With r²SCAN+rVV10, we obtain for melt-quenched amorphous (TiO2)0.649(ZrO2)0.27(Al2O3)0.081 (remark: a learned potential made the glass) a high-frequency dielectric constant of 5.01 and a zero-frequency dielectric constant of 26.7.